Calculated properties

formula	symmetry	system	method	result
AlB2-type vanadium diboride	#191	vanadium-site Al (Al_V), site fraction 1/8	DFT-r2SCAN	unit-cell edge length a 2.982 angstrom; length of lattice vector c 3.046 angstrom; mean dopant–neighbour distance over the 12 closest atoms 2.298 angstrom; ΔV_atom/V_atom 0.651 %
YCu3Se3	#148	-	DFT-r2SCAN	unit-cell edge length a 6.949 angstrom; length of lattice vector c 19.82 angstrom
Cs4AsI	#12	-	DFT-r2SCAN	unit-cell edge length a 11.07 angstrom; b-axis lattice constant 6.386 angstrom; length of lattice vector c 10.68 angstrom; calculated density 3.438 g/cc; mean nearest-neighbour distance 3.643 angstrom; avg. NN distance (Cs) 3.604 angstrom
Fe4Rh5Zn	#123	-	DFT-r2SCAN	unit-cell edge length a 2.995 angstrom; length of lattice vector c 14.93 angstrom; calculated density 9.965 g/cc; mean nearest-neighbour distance 2.573 angstrom; shortest interatomic contact 2.546 angstrom
SrCa2Au	#123	-	DFT-r2SCAN	unit-cell edge length a 3.740 angstrom; length of lattice vector c 9.966 angstrom
Pu2Pt	Pnma	-	DFT-PBEsol	unit-cell edge length a 7.297 angstrom; b-axis lattice constant 4.107 angstrom; length of lattice vector c 9.225 angstrom; calculated density 16.41 g/cc; mean nearest-neighbour distance 2.901 angstrom; shortest interatomic contact 2.889 angstrom
Ga4NP2As	#115	-	DFT-r2SCAN	unit-cell edge length a 3.743 angstrom; length of lattice vector c 10.42 angstrom
CaAg4P2	#65	-	DFT-PBEsol	unit-cell edge length a 4.106 angstrom; b-axis lattice constant 14.72 angstrom; length of lattice vector c 4.098 angstrom
Mg3Y2Cu	R-3m	Fe substituting for Cu, 1 in 4	DFT-r2SCAN	unit-cell edge length a 5.860 angstrom; length of lattice vector c 14.17 angstrom; mean dopant–neighbour distance over the 6 closest atoms 2.938 angstrom; ΔV_atom/V_atom 0.590 %
YRhH6	#166	-	DFT-r2SCAN	unit-cell edge length a 4.425 angstrom; length of lattice vector c 11.63 angstrom
ordered In0.375Ga0.5Al0.125As	#8	-	DFT-r2SCAN	unit-cell edge length a 27.05 angstrom; b-axis lattice constant 4.121 angstrom; length of lattice vector c 7.154 angstrom
Cs2KMoBr6	Fm-3m	-	DFT-HSE06	unit-cell edge length a 11.49 angstrom; calculated density 3.849 g/cc; mean nearest-neighbour distance 2.948 angstrom; avg. NN distance (Br) 2.598 angstrom